{"compound": "F-adsorbed Rh(100) (θ = 0.9 F/nm², initially adsorbate-free surface)", "system": "in-plane supercell area: 1.15 nm2", "method": "r2SCAN+rVV10", "remark": "from a provisional projection; its electronic state is in doubt", "average ICOHP of the F-Rh bonds for added F coordinated to 2 Rh [eV]": -2.03, "ICOBI-derived mean bond order of F–Rh bonds formed by added F having 2 Rh in the first coordination shell": 0.24}
{"compound": "monoclinic hafnia", "space_group": "P21/c", "system": "Sn–Lu defect pair (Sn_Hf–Lu_Hf), charge 0, spin 1/2, about C1 symmetry, nucleus: O with 3 Hf at 2.04 to 2.13 Å, 2.79 Å from the atom with the most spin", "method": "HSE06 hybrid DFT", "¹⁷O HFC principal value Aii (lowest in magnitude) [MHz]": 0.49, "¹⁷O A-tensor eigenvalue of intermediate magnitude [MHz]": 0.61, "oxygen-17 hyperfine interaction tensor eigenvalue farthest from zero [MHz]": -10.4, "core correction A1c to the ¹⁷O Fermi-contact hyperfine coupling [MHz]": 2.89}
{"compound": "α-cristobalite SiO2(101) with a single-silanol density of 4.9 nm⁻²", "system": "band of the antisymmetric C-H stretch of CH3 bonded to N (the higher in wavenumber of 2 such; 6 modes per cell) at the reacting site after the step Ge-O-H* + Hf(NMe2)4 → Ge-O-Hf(NMe2)3* + HNMe2 (earlier: GeCl4 binds at O-H and loses Cl as HCl, then H2O replaces the grafted group's Cl with OH, releasing HCl (three times)), slab model with a cell area of 1.6 nm²", "method": "GGA-PBEsol", "remark": "the product may have lower forms", "average bond length for the stretching mode [Å]": 1.105}
{"compound": "otherwise adsorbate-free Si(001)(2×1)", "system": "band of the bend of SiH bonded to two Ge and Si (the higher in wavenumber of 2 such; one mode per cell) at the reacting site after the step SiH2* → SiH* + H* (bridging neighbouring atoms of two dimers in one row (Ge and Ge)), slab model with a cell area of 2.4 nm²", "method": "GGA-PBEsol", "remark": "the product may have lower forms", "harmonic wavenumber [cm⁻¹]": 586}
{"compound": "polar orthorhombic (Pca21) HfO2 with Y on 12.5% of the cation sites and W on 6.25% of the cation sites", "system": "stress-free, one quasi-random Hf26Y4W2O64 cell", "method": "GGA-PBEsol", "remark": "not checked against measurements", "average high-frequency dielectric constant ε∞": 5.21}
{"compound": "H_i in a-In-Ga-Zn-O (In:Ga:Zn = 1:2:1)", "system": "site-averaged", "method": "HSE06 (relaxed in HSE06) + transition-state theory with r2SCAN prefactors", "remark": "a learned potential made the glass; not checked against measurements; leaves out hops that are too fast for the theory, which lowers the mean", "log10(rate/s⁻¹) at T = 400 °C, Grotthuss-type proton hop from O to O with the lowest barrier, charge +1": 7.5}
{"compound": "formation of H2SO4 and Si(OH)(SiH3)(OSiH3)2 from S(O)2(OH)(OOH) and SiH(SiH3)(OSiH3)2 in aqueous solution", "system": "undissociated solutes at 1 mol L⁻¹ in pure water, no explicit solvent molecules", "method": "LC-ωPBE-D3(BJ)/SMD//B3LYP-D4", "remark": "checked against only a few measurements", "reaction free energy at 25 °C [kJ mol⁻¹]": -474.7}
{"compound": "hydrolytic cleavage of the Si-C bond in aqueous Si(CH3)(OH)2-CH3 (a cluster representing a low-k OSG dielectric)", "system": "direct reaction in pure water with no adduct, 3 more waters included explicitly, alternative to the lowest route found", "method": "ωB97M-V/C-PCM//B3LYP-D4", "remark": "this method missed its lab check", "activation free energy at 25 °C (largest rise from the reactants or any earlier minimum) [kJ mol⁻¹]": 232.7}
{"compound": "TiN(111), with a full layer of NH in the places of the next N", "system": "I atom (in I3Ti; bonded to Ti; accepting an H bond from N; one of 3 alike) of the adsorbed product of the step N-H* + TiI4 → N-TiI3* + HI, coverage 1.08 per nm²", "method": "r2SCAN on r2SCAN+rVV10 geometries", "remark": "an idealized termination; the product may have lower forms", "Bader charge on I in the ground state [e]": -0.51, "Bader charge on core-ionised I, counting the hole's positive charge [e]": 0.04, "number of electrons gained by the adsorbate on core-hole formation from Bader analysis, which overestimates the charge transfer": 0.63, "highest minus lowest initial-state I 3d5/2 core-level shift (CLS) among like atoms [eV]": 0.33}
{"compound": "amorphous Al2O3 on amorphous InGaZnO4", "system": "O atom (bonded to 1 H at 0.97 Å and 1 Sn at 1.96 Å with an angle of 109°; bonded to the added H and Sn; 1.1 Å into the amorphous InGaZnO4 from the interface) at Sn on Ga's site with added H (charge +2; 1.1 Å into the amorphous InGaZnO4 from the interface) in a stack", "method": "HSE06 ΔSCF", "remark": "atoms' shifts narrowly missed their lab check; one small model of the interface; includes a wider rearrangement of the stack", "oxygen 1s binding energy minus its average over the interior of the amorphous InGaZnO4 lacking the defect [eV]": 1.80}
{"compound": "gaseous PtBr2(CO)2", "system": "name: dibromodicarbonylplatinum", "method": "binary-encounter-Bethe (BEB) theory on Hartree-Fock orbitals with an ωB97M-V threshold", "remark": "not checked against measurements", "electron-impact total ionization cross section (TICS) at 10 eV [Å²]": 0.0648, "electron-impact total ionization cross section (TICS) at 12 eV [Å²]": 1.01}
{"compound": "amorphous InGaZnO_x (In/Ga/Zn molar ratio 3/2/1)", "system": "In atom (bonded to 6 O at 2.12 to 2.31 Å), non-defective cell, melt-quench realization 5", "method": "LAK on r2SCAN geometries", "remark": "such values missed their lab check, which had only other elements; a learned potential made the glass", "¹¹⁵In NMR quadrupolar coupling parameter C_Q [MHz]": -152}
{"compound": "reaction Mo(C6H6)2* + O* → Mo(cyclo[CCHCHCHCHCH])(C6H6)* + OH* on Mo(110)", "method": "harmonic transition-state theory on rev-vdW-DF2", "remark": "this method missed its lab check on barriers; an adsorbate's ring lies on the surface, and has nearly left its metal", "log10 of the reverse rate coefficient in s⁻¹ per surface site at 300 °C, for unit coverages of the reacting species": -19.8}
{"compound": "boron nitride (BN)", "space_group": "F-43m", "system": "substitutional Fe impurity at the B site (Fe_B), charge 0, spin 5/2, about Td symmetry, nucleus: Fe with 4 N at 1.81 Å, part of the defect and with the most spin", "method": "DD-PBE0 on HSE06 geometries", "net unpaired spin inside the atomic Voronoi polyhedron [electrons]": 3.912}
{"compound": "amorphous In-Ga-Zn oxide (In:Ga:Zn = 1:4:1)", "system": "hydroxyl's O at an O vacancy holding two H (charge +2)", "method": "LAK ΔSCF on r2SCAN geometries", "remark": "a learned potential made the glass; without the cell's charged background, about 0.2 eV higher per unit of positive charge; some sites aren't minima in HSE06; some sites include a lasting rearrangement of the glass", "ΔEB(O 1s) relative to the O average in the defect-free film (mean of 9 sites) [eV]": 1.54, "ΔBE(O 1s) relative to the O mean in the defect-free film (min of 9 sites) [eV]": 1.01, "O 1s core-level binding energy shift relative to the O average in the defect-free film (maximum over 9 sites) [eV]": 1.97}
{"compound": "bcc tantalum metal", "system": "Nb-vacancy complex (V_Ta–Nb_Ta), at the energy minimum of the migration path", "method": "GGA-PBEsol", "remark": "a rival form or path lies close; this method missed its lab check", "minimum principal component of the elastic dipole tensor (positive = expansive) [eV]": -10.6, "intermediate eigenvalue of the elastic dipole tensor (positive for lattice expansion) [eV]": -9.9, "elastic dipole tensor, max. principal value (> 0 for expansion) [eV]": -9.9}